Simulation summary

clean (110)-oriented InAs surface, reaction As(CH3)3(g) → As(CH3)2* + CH3* (dissociative adsorption; As(CH3)2 goes to the As atom and CH3 to the In atom) at two bonded surface atoms (bare In and bare As), 1.57 nm² slab cell; r2SCAN+rVV10; As-As bond length of the newly formed bond in the product: 2.45 angstrom; d_C-In (new bond, final state): 2.17 angstrom